Simulation summary

## ordered In<sub>0.5</sub>Al<sub>1.5</sub>O<sub>3</sub> in R3
DFT-r2SCAN results
energy of formation: -2.94 eV/atom

## Cu<sub>2</sub>NaO<sub>12</sub>V<sub>6</sub> in P-3
PBE+U results
energy of formation: -2.16 eV/atom

## LiS<sub>2</sub>Sc in R-3m, -2% biaxial strain in the (0001) plane
DFT-HSE06 results
theoretical smallest direct gap: 3.597 eV

## AgAuBa<sub>2</sub>Sb<sub>2</sub> in P-6m2
MACE-MPA-0 (machine-learned potential) results
lowest optical phonon at the zone centre (negative if imaginary): 47.60 cm⁻¹

## FeHS<sub>2</sub> in Pnnm
WC results
energy of formation: -0.45 eV/atom

## Au<sub>3</sub>RbSe<sub>2</sub> in P-3m1, +2.4% biaxial strain in the (0001) plane
revPBE results
theoretical band gap: 2.15 eV

## Al<sub>4</sub>LaRh<sub>6</sub>Y in P6/mmm
rev-vdW-DF2 results
remark: doubtful
density of states within about 0.4 eV of the Fermi level: 0.506 states/eV per atom

## Ge<sub>2</sub>HfSi<sub>6</sub>Ti<sub>2</sub>Zr in C2
AM05 results
density of states within about 0.4 eV of the Fermi level: 0.361 states/eV per atom

## LaPt<sub>2</sub>Rh<sub>2</sub>Sm in Imm2
MACE-MPA-0 (machine-learned potential) results
remark: without LO-TO splitting
top optical phonon: 213 cm-1

## Cs<sub>2</sub>F<sub>2</sub>GaH<sub>4</sub>Li in C2/m
DFT (LDA) results
remark: doubtful
hole mass (harmonic mean over directions): 0.735 m_e

## CHfN<sub>4</sub>Ti<sub>4</sub> in Imm2
SCAN results
theoretical band gap: 0.00 eV

## Sn2CGe in P-4m2, at 2 GPa
PBE+D3(BJ)+SOC results
volume: 21.5 Å³/atom

## CaNb<sub>2</sub>O<sub>6</sub>Sr in Fm-3m
DFT-r2SCAN results
density of states within about 0.2 eV of the Fermi level: 0.242 states/eV per atom

## w-BN in P63mc
vdW-DF-cx results
remark: doubtful: it includes the strain energy of another functional's geometry
energy relative to the Fmm2 structure: -29.64 meV/atom

## ordered Mg<sub>0.25</sub>Zn<sub>0.75</sub>O in P3m1, +0.5% biaxial strain in the (0001) plane
PET-OMat-S (machine-learned potential) results
energy relative to the unstrained cell: 0.375 meV/atom
mean in-plane stress, positive in tension: 1.012 GPa

## C<sub>5</sub>Mo<sub>6</sub> in C2/m
PET-OMat-S (machine-learned potential) results
volume: 11.4 Å³/atom

## Pt<sub>2</sub>Se<sub>6</sub>Sn in P-3m1, -2.4% uniaxial strain along [1-100], other dimensions held
PBE+D3(BJ) results
mean distance to the nearest neighbour: 2.568 Å
shortest distance from Pt to its first shell of neighbours: 2.504 Å
longest distance from Pt to its first shell of neighbours: 2.528 Å

## Co<sub>9</sub>NbTa<sub>2</sub> in P4/mmm
MACE-MPA-0 (machine-learned potential) results
bulk modulus: 239 GPa

## HfN<sub>3</sub>NbTi in Cmcm
DFT-r2SCAN results
theoretical band gap: 0.00 eV

## CoCu in P-6m2, -0.8% biaxial strain in the (11-20) plane
DFT-PBEsol results
lattice constant a: 2.449 Å
lattice constant c: 4.136 Å
density: 9.391 g/cm³
mean distance to the nearest neighbour: 2.449 Å
shortest distance from Cu to its first shell of neighbours: 2.449 Å
longest distance from Cu to its first shell of neighbours: 2.513 Å

## HgSe in P3<sub>2</sub>21
PET-OMat-S (machine-learned potential) results
lowest optical phonon at the zone centre (negative if imaginary): 28.59 cm⁻¹

## wurtzite GaN in P63mc, +0.5% uniaxial strain along [11-20]
GFN1-xTB (tight binding) results
energy relative to the unstrained cell: 0.151 meV/atom
uniaxial stress, positive in tension: 0.748 GPa

## ordered Ta<sub>0.25</sub>Nb<sub>0.75</sub>N in C2, +1.5% shear strain between [100] and [001]
DFT-PBEsol results
energy relative to the unstrained cell: 2.193 meV/atom
shear stress: 4.412 GPa

## O<sub>6</sub>ScSr<sub>2</sub>Ta in Pmm2
DFT-PBE results
remark: doubtful
hole mass (harmonic mean over directions): 1.576 m_e

## Cs2Cu2Br5I in Fmm2
DFT-PBE results
volume: 34.8 Å³/atom

## Te<sub>2</sub>W, sheet, +3% uniaxial strain along a shortest lattice vector
WC results
mean electron mass: 0.30 m_e

## hexagonal Ge<sub>2</sub>Sb<sub>2</sub>Te<sub>5</sub> in P-3m1
rVV10 results
lowest optical phonon at the zone centre (negative if imaginary): -57.69 cm⁻¹

## WMoO6 in P4/n, -1.2% biaxial strain in the (001) plane
DFT-PBEsol results
lattice constant a: 5.126 Å
lattice constant c: 8.030 Å
density: 5.916 g/cm³
mean distance to the nearest neighbour: 1.802 Å
shortest distance from O to its first shell of neighbours: 1.710 Å
longest distance from O to its first shell of neighbours: 1.894 Å

## MgO<sub>3</sub>Ru in R-3, on the lattice of MgFeO3
DFT-PBE results
net moment: 0.09 μB/atom

## BaO<sub>6</sub>SnTi<sub>2</sub> in P4/mmm, on the lattice of SrTi2SnO6
DFT-r2SCAN results
remark: doubtful
mean electron mass: 0.65 m_e

## ordered Hf<sub>0.25</sub>Zr<sub>0.75</sub>O<sub>2</sub> in C222, +0.75% biaxial strain in the (001) plane
MACE-MPA-0 (machine-learned potential) results
volume: 14.9 Å³/atom

## Mn6AlGaC2 in Fm-3m, +0.8% uniaxial strain along [111]
DFT-PBE results
net moment: 0.79 μB/atom